First-principles data

We ran DFT (PBE) on hexagonal AsPtSr (space group P6_3/mmc, #194) (remark: doubtful) and found that its DOS within ~0.4 eV of E_F is 0.496 states/eV per atom.
When a neutral C-on-Ge antisite (site 2 of 2) in Si3CGe2 (space group P3m1) (24-atom cell) is calculated with GFN1-xTB (tight binding), the DOS within ~0.4 eV of E_F is 0.086 states/eV per atom.
We ran DFT (r2SCAN) on V substituting for Ti in TiTaCN (space group R3m) (1 in 13) and found that its DOS within ~0.4 eV of E_F is 0.322 states/eV per atom.
When tetragonal Co2NiS4 (space group I4_1/amd, #141) is calculated with DFT (r2SCAN), the DOS within ~0.4 eV of E_F is 0.526 states/eV per atom.
When hcp Fe (space group P6_3/mmc, #194) is calculated with DFT (PBE) (remark: doubtful), the DOS within ~0.4 eV of E_F is 1.285 states/eV per atom.
When GaAlPSb (space group R3m) (under -2.25% of biaxial strain in the (0001) plane (on the ordered crystal's own axes)) is calculated with DFT (r2SCAN), the DOS within ~0.4 eV of E_F is 0.032 states/eV per atom.
When the point defect In_Pd in rhombohedral Cu4LaPd (space group R3m, #160) (1 in 4) is calculated with DFT (PBEsol), the DOS within ~0.4 eV of E_F is 0.444 states/eV per atom.
We ran DFT (PBE) on the neutral point defect Sb_i in rock salt SbY (32-atom cell) and found that its DOS within ~0.4 eV of E_F is 0.317 states/eV per atom.